r2SCAN+rVV10 run on RbRu(NH3)6(ClO4)2Cl2 [R-3] finished: net magnetic moment μ = 0.0 μ_B/atom